Calculated properties

| formula | symmetry | system | functional | result |
|---|---|---|---|---|
| Ga3Al3P2As4 | No. 156 | +1.12% [1-100]/[0001] shear strain | DFT (PBEsol) | hole mass (harmonic mean over directions) 0.194 m_e; energy relative to the unstrained cell 0.295 meV/atom; shear stress 0.383 GPa |
| VCr3B3C | No. 38 | - | DFT (PBEsol) | density of states within about 0.2 eV of the Fermi level 0.656 states/eV per atom |